Simulation summary

Compound & Symmetry & Case & Method & Remark & Result \\
\hline
trigonal InSiTe$_{3}$ & P-31m, trigonal & -2.4% uniaxial deformation along [1-100], cell otherwise fixed & HSE06+D3 & - & minimum optical phonon frequency ω$_{min}$ at the Γ point (imaginary modes negative) 34.45 cm⁻¹ \\
tetragonal Cs$_{2}$Ba$_{2}$BiSb & P-4m2, tetragonal & - & DFT (PBEsol) & doubtful & relative permittivity ε$_{r}$ (electronic contribution, averaged over directions) 6.962; orientationally averaged refractive index in the long-wavelength limit 2.639 \\
In4AlN5 & R3m & - & PBEsol0 & - & computed E$_{gap}$ 1.65 eV \\
hexagonal HfPt$_{2}$Ga & P6$_{3}$/mmc, hexagonal & (11-20) plane strained biaxially by -0.75% & SCAN+rVV10 & - & computed E$_{gap}$ 0.00 eV \\